formula, space group, system, theory, remark, result
ZrVCoSi2, No. 119, -, r2SCAN+rVV10, -, net moment 0.5 μB per atom
TiZrSnC, P-6m2, -, BEEF-vdW, -, energy of formation -0.7 eV per atom
B2PAs, No. 122, under uniaxial strain of -1.5% in the [110] direction, rev-vdW-DF2, -, calculated smallest direct gap 1.397 eV
BSe, No. 166, -, r2SCAN+D3(BJ), -, lattice constant a 3.251 Å; lattice constant c 21.20 Å; density 4.610 g/cm³; mean distance to the nearest neighbour 1.885 Å; shortest distance from B to its first shell of neighbours 1.680 Å; longest distance from B to its first shell of neighbours 1.680 Å
Ru4Ni2AlGa5, No. 107, -, r²SCAN, -, longitudinal speed of sound in a polycrystal 5.916 km/s; transverse speed of sound in a polycrystal 3.199 km/s; elastic Debye temperature 452.2 K
chalcopyrite AgTlSe2, I-42d, -, r²SCAN, -, lattice constant a 6.177 Å; lattice constant c 12.27 Å; density 6.672 g/cm³; mean distance to the nearest neighbour 2.655 Å; shortest distance from Se to its first shell of neighbours 2.641 Å; longest distance from Se to its first shell of neighbours 2.697 Å
Sr4Ag2N, I4/mmm, -, HSE, -, density of states within about 0.2 eV of the Fermi level 0.395 states/eV per atom
NbNiAs, No. 189, -, r²SCAN, -, resistivity at 300 K 66 μΩ cm
MgTiN2, No. 59, -, r²SCAN, -, hole mass (harmonic mean over directions) 0.568 m_e
Zr2Ti2Se3S5, No. 8, -, r2SCAN+D3(BJ), -, energy of formation -1.6 eV per atom
Lu2IrNi3, R-3m, -, GGA-PBEsol, without LO-TO splitting, top optical phonon 294 cm⁻¹
BiAlF6, No. 148, -, PBEsol+D3, doubtful: it relaxed to a cell whose proportions differ from the given one's by over 8%, elastic Debye temperature 301.1 K
Zn2GaAl2, I4/mmm, -, HSE, without LO-TO splitting, top optical phonon 314 cm⁻¹
Ag3In2, No. 164, -, r²SCAN, -, "density of states within about 0.2 eV of the Fermi level 0.253 states/eV per atom; Drude plasma energy (mean over directions) 6.541 eV; Drude plasma energy (in the basal plane) 6.670 eV; Drude plasma energy (along c) 6.273 eV; resistivity times mean free path, ρλ (mean over directions) 14.11 10⁻¹⁶ Ω m²; resistivity times mean free path, ρλ (in the basal plane) 13.52 10⁻¹⁶ Ω m²"
In2Ga2AlAs5, No. 44, -, PET-OMAD-S (machine-learned potential), -, elastic Debye temperature 272.6 K
PdInBi, No. 186, -, r²SCAN, without LO-TO splitting, top optical phonon 153 cm⁻¹